First-principles data

reaction SiCH3* + H* → CH4* + Si* on Si-terminated C49-TiSi2(021) (axes a < c < b) | r2SCAN+rVV10//rev-vdW-DF2 (remark: the same calculation in rev-vdW-DF2 missed its lab check) | activation energy relative to the separately adsorbed reactants: 2.25 eV